{"formula": "wurtzite cadmium telluride", "sg": "P6₃mc", "case": "+1% uniaxial strain along [1-100]", "xc": "PBE", "energy relative to the unstrained cell [meV/atom]": 0.433, "uniaxial stress, positive in tension [GPa]": 0.382}
{"formula": "AlGa₂SbAs₂", "sg": "P3m1", "case": "+3% biaxial strain in the (10-10) plane, other dimensions held", "xc": "PW91", "remark": "doubtful: it includes the strain energy of another functional's geometry", "energy relative to the unstrained cell [meV/atom]": -3.046}
{"formula": "murashkoite (iron monophosphide)", "case": "-2% biaxial strain in the (010) plane", "xc": "PET-OMat-S (machine-learned potential)", "energy relative to the unstrained cell [meV/atom]": 9.322, "mean in-plane stress, positive in tension [GPa]": -5.660}
{"formula": "ZnSnN₂ (zinc tin nitride)", "sg": "R3m", "case": "+2% biaxial strain in the (0001) plane", "xc": "r2SCAN", "energy relative to the unstrained cell [meV/atom]": 10.55, "mean in-plane stress, positive in tension [GPa]": 6.165}
{"formula": "La4Y2O9", "sg": "C2/m", "case": "+3% biaxial strain in the (001) plane", "xc": "PBE", "energy relative to the unstrained cell [meV/atom]": 6.067, "mean in-plane stress, positive in tension [GPa]": 2.014}
{"formula": "Cd₄SSe₂Te", "sg": "P3m1", "case": "+2% biaxial strain in the (0001) plane, other dimensions held", "xc": "PET-OMAD-S (machine-learned potential)", "energy relative to the unstrained cell [meV/atom]": 7.750, "mean in-plane stress, positive in tension [GPa]": 2.047}
{"formula": "ordered Si₀.₅Ge₀.₃₇₅Sn₀.₁₂₅", "sg": "Pm", "case": "-1% biaxial strain in the (001) plane", "xc": "GFN1-xTB (tight binding)", "energy relative to the unstrained cell [meV/atom]": 2.113, "mean in-plane stress, positive in tension [GPa]": -1.420}
{"formula": "Ag₃Al₅", "sg": "P4/mmm", "case": "+1% biaxial strain in the (001) plane", "xc": "EAM (force field)", "energy relative to the unstrained cell [meV/atom]": 0.978, "mean in-plane stress, positive in tension [GPa]": 0.914}
{"formula": "PdAuSn₂", "sg": "P3̄m1", "case": "+2% uniaxial strain along [0001]", "xc": "CHGNet 0.3.0 (machine-learned potential)", "energy relative to the unstrained cell [meV/atom]": 0.851, "uniaxial stress, positive in tension [GPa]": 0.543}
{"formula": "SnGeSi₂O₈", "sg": "P1", "case": "-3% biaxial strain in the (001) plane", "xc": "PBE", "energy relative to the unstrained cell [meV/atom]": 6.883, "mean in-plane stress, positive in tension [GPa]": -1.836}
{"formula": "polar orthorhombic zirconia", "case": "-1.5% biaxial strain in the (001) plane", "xc": "CHGNet 0.3.0 (machine-learned potential)", "energy relative to the unstrained cell [meV/atom]": 5.112, "mean in-plane stress, positive in tension [GPa]": -4.846}
{"formula": "Sc2H3P3O9", "sg": "P63/m", "case": "+1.5% biaxial strain in the (0001) plane", "xc": "PBE", "energy relative to the unstrained cell [meV/atom]": 0.649, "mean in-plane stress, positive in tension [GPa]": 0.502}
{"formula": "HfZr₃CN₃", "sg": "R3m", "case": "+1.2% biaxial strain in the (0001) plane", "xc": "PET-MAD-S 1.6 (machine-learned potential)", "energy relative to the unstrained cell [meV/atom]": 4.395, "mean in-plane stress, positive in tension [GPa]": 4.729}
{"formula": "Li2MnCoP2", "sg": "P-4m2", "case": "+1% biaxial strain in the (001) plane", "xc": "MACE-MPA-0 (machine-learned potential)", "energy relative to the unstrained cell [meV/atom]": 1.213, "mean in-plane stress, positive in tension [GPa]": 1.397}
{"formula": "layered perovskite distrontium ruthenate", "case": "+0.75% shear strain between [100] and [001]", "xc": "PET-OMat-S (machine-learned potential)", "energy relative to the unstrained cell [meV/atom]": 0.132, "shear stress [GPa]": 0.434}
{"formula": "ordered AlP₀.₅As₀.₅", "sg": "P3m1", "case": "-4.5% biaxial strain in the (11-20) plane, other dimensions held", "xc": "GFN1-xTB (tight binding)", "energy relative to the unstrained cell [meV/atom]": 47.35, "mean in-plane stress, positive in tension [GPa]": -7.968}
{"formula": "GeBiSbS₄", "case": "nanosheet, +1.6% biaxial strain in its plane", "xc": "LDA", "energy relative to the unstrained cell [meV/atom]": 3.010, "mean in-plane stress, positive in tension [N/m]": 1.863}
{"formula": "In₃Ga₃As₅Sb", "sg": "Cm", "case": "+1.5% uniaxial strain along [010]", "xc": "PET-MAD-S 1.6 (machine-learned potential)", "energy relative to the unstrained cell [meV/atom]": 1.373, "uniaxial stress, positive in tension [GPa]": 1.136}
{"formula": "Hf2SnSiO8", "sg": "I-4m2", "case": "+1.5% biaxial strain in the (100) plane", "xc": "r2SCAN", "energy relative to the unstrained cell [meV/atom]": 5.897, "mean in-plane stress, positive in tension [GPa]": 5.163}
{"formula": "GeSi₂O₆", "sg": "C2", "case": "+1.6% uniaxial strain along [100]", "xc": "MACE-MPA-0 (machine-learned potential)", "energy relative to the unstrained cell [meV/atom]": 0.770, "uniaxial stress, positive in tension [GPa]": 1.137}
{"formula": "LuFeCrO₄", "sg": "R3m", "case": "+3.6% uniaxial strain along [0001]", "xc": "PBE", "remark": "doubtful", "energy relative to the unstrained cell [meV/atom]": 8.095}
{"formula": "Zn₃GaAlO₆", "sg": "R3m", "case": "+3% uniaxial strain along [0001]", "xc": "SevenNet-0 (machine-learned potential)", "energy relative to the unstrained cell [meV/atom]": 6.781, "uniaxial stress, positive in tension [GPa]": 6.520}
{"formula": "In6Se7", "sg": "P21/m", "case": "+0.8% biaxial strain in the (001) plane", "xc": "PET-OMAD-S (machine-learned potential)", "energy relative to the unstrained cell [meV/atom]": 0.679, "mean in-plane stress, positive in tension [GPa]": 0.520}
{"formula": "TaNbO5", "sg": "P21/m", "case": "+1.2% biaxial strain in the (001) plane", "xc": "SevenNet-l3i5 (machine-learned potential)", "energy relative to the unstrained cell [meV/atom]": 4.302, "mean in-plane stress, positive in tension [GPa]": 4.084}
{"formula": "BaSr₂O₃", "sg": "P3̄m1", "case": "-2% uniaxial strain along [0001]", "xc": "SevenNet-l3i5 (machine-learned potential)", "energy relative to the unstrained cell [meV/atom]": 2.757, "uniaxial stress, positive in tension [GPa]": -2.268}
{"formula": "ordered Ta₀.₅Nb₀.₅C", "sg": "P6̄m2", "case": "+4.5% shear strain between [11-20] and [1-100]", "xc": "PET-OMat-S (machine-learned potential)", "energy relative to the unstrained cell [meV/atom]": 9.315, "shear stress [GPa]": 5.791}
{"formula": "2H-AgInO2", "sg": "P63/mmc", "case": "-1% biaxial strain in the (0001) plane", "xc": "LDA", "energy relative to the unstrained cell [meV/atom]": 1.912, "mean in-plane stress, positive in tension [GPa]": -2.160}
{"formula": "ordered Sn₀.₅Ge₀.₁₂₅Si₀.₃₇₅", "sg": "R3m", "case": "+1% biaxial strain in the (0001) plane, other dimensions held", "xc": "GFN1-xTB (tight binding)", "energy relative to the unstrained cell [meV/atom]": 1.143, "mean in-plane stress, positive in tension [GPa]": 0.781}
{"formula": "CuAu-ordered Ga₀.₅Al₀.₅N", "sg": "P4̄m2", "case": "-0.5% biaxial strain in the (110) plane", "xc": "PBE", "energy relative to the unstrained cell [meV/atom]": 0.491, "mean in-plane stress, positive in tension [GPa]": -1.336}
{"formula": "MgSnSeTe", "sg": "P4/mmm", "case": "+1.5% uniaxial strain along [110], other dimensions held", "xc": "LDA", "energy relative to the unstrained cell [meV/atom]": 2.058, "uniaxial stress, positive in tension [GPa]": 1.657}
{"formula": "SnF₂ (stannous fluoride)", "sg": "P4₁2₁2", "case": "+1.6% uniaxial strain along [100]", "xc": "PBE", "energy relative to the unstrained cell [meV/atom]": 0.137, "uniaxial stress, positive in tension [GPa]": 0.147}
{"formula": "WMo3", "sg": "Pmma", "case": "+3.6% uniaxial strain along [001], other dimensions held", "xc": "PET-MAD-S 1.6 (machine-learned potential)", "energy relative to the unstrained cell [meV/atom]": 21.17, "uniaxial stress, positive in tension [GPa]": 11.66}